vanadium(IV) oxide in P42/mnm, in the TaO2 lattice; r²SCAN; density of states within about 0.2 eV of the Fermi energy 0.405 states/eV per atom; spin polarization around the Fermi energy 100 %; highest spin magnetic moment among all atomic sites 1.193 μB
SrAl2Ag in P4/mmm; GGA-PBEsol; elastic modulus C33 108.2 GPa; elastic modulus C44 47.18 GPa; Voigt-Reuss-Hill Poisson ratio ν_VRH 0.284
LiRh in P-6m2, -3% biaxial strain in the (0001) plane; PBE+rVV10L (remark: without LO-TO splitting); highest phonon wavenumber at q = 0 (without LO–TO splitting) 442 cm^-1
Al4As2PSb in Amm2; GGA-PBEsol (remark: doubtful: it includes the strain energy of another functional's geometry); enthalpy of formation -0.3 eV/atom